Simulation summary

1. a-HfO2 (6.7 F/nm²), surface Hf atom (bonded to 3 O and 3 F, and to F of the adsorbate; 2.7 Å below the adsorbate-free surface's top heavy atom) beside intact adsorbed HF, surface concentration Γ = 0.84 nm⁻²: r2SCAN ΔSCF on r2SCAN+rVV10 geometries (remark: its lab check passed, but had no case like this; one small patch, and a learned potential made the glass; the surface is metastable, as it has a lower form; at best metastable, as a reacted form is lower; a bond of the surface opens; less sure for a transition metal in a compound) E_B(Hf 4f7/2) − E_B(substrate Hf 4f7/2) 0.82 eV, initial-state term of ΔE_B(Hf 4f7/2) relative to the substrate line 0.54 eV, final-state (screening) contribution to the Hf 4f7/2 binding energy shift from the substrate line 0.28 eV